Computed values

Sn4C3Ge (R3m, no. 160), (11-20) surface plane, film thickness 5.7 Å; DFT (r2SCAN); E_vac − EF 4.5 eV
RuIrSi4 (R-3m, no. 166), (11-20) surface plane, film thickness 4.0 Å; DFT (PBE); E_vac − EF 4.7 eV
NiAs-type CrTe (P63/mmc), (11-20) surface, 8.1 Å film; DFT (PBEsol); E_vac − EF 4.3 eV
S-phase MgCuAl2, (001) surface plane, film thickness 14.1 Å; DFT (r2SCAN); E_vac − EF 4.4 eV
TaRu3 (Pm-3m, no. 221), (111) surface plane, film thickness 4.5 Å; DFT (r2SCAN); E_vac − EF 4.7 eV
ZrTaN2 (C2/m, no. 12), (010) surface plane, film thickness 4.6 Å; DFT (r2SCAN); E_vac − EF 3.9 eV
Co2PdNi2 (I4mm, no. 107), (110) surface plane, film thickness 3.5 Å; vdW-DF-cx; E_vac − EF 4.8 eV
CoPdNi, (11-20) film, about 8 Å thick; DFT (PBEsol); E_vac − EF 4.6 eV